Simulation summary

We ran r²SCAN+rVV10 on CaZn2Al2 (I4/mmm) and found that its ΔH_f is -0.3 eV/atom.
When Na2BaPt (Cmcm) is calculated with r2SCAN meta-GGA, the ΔH_f is -0.4 eV/atom.
We ran r2SCAN meta-GGA on SrTa2N2 (P-3m1) and found that its ΔH_f is -0.9 eV/atom.
We ran r2SCAN meta-GGA on SrRhTl3 (I4mm) and found that its ΔH_f is -0.3 eV/atom.
When NbMoSn (Cmcm) is calculated with r2SCAN meta-GGA, the ΔH_f is 0.0 eV/atom.
When YRh3H (Pm-3m) is calculated with r2SCAN meta-GGA, the ΔH_f is -0.5 eV/atom.
We ran r2SCAN meta-GGA on LiAlCl4 (Pmn21) and found that its ΔH_f is -1.9 eV/atom.
When InGeSe3 (R-3) is calculated with r²SCAN+rVV10, the ΔH_f is -0.5 eV/atom.
We ran r2SCAN meta-GGA on CaMgCd2 (Fm-3m) and found that its ΔH_f is -0.3 eV/atom.
When Pb3Pt7Se12 (Cm) is calculated with HSE06 hybrid DFT, the ΔH_f is -0.5 eV/atom.
We ran GGA-PBEsol on Ca2Pd3Zn (R-3m) and found that its ΔH_f is -0.7 eV/atom.
We ran r2SCAN meta-GGA on Ba2Ni3P3H (P4/mmm) and found that its ΔH_f is -0.8 eV/atom.